Calculated properties

Calculations on NiZr4S8 [C2/m] with DFT-r2SCAN yield a resistivity–mean free path product along the worst axis of 98.7 ×10⁻¹⁶ Ω m².